{"formula": "Sc2ZnGa", "sg": "Fm-3m", "case": "(110) surface, 4.7 Å film", "xc": "HISS", "remark": "doubtful", "density of electronic states g(E) within roughly 0.2 eV on either side of the Fermi level [states/eV per atom]": 0.777}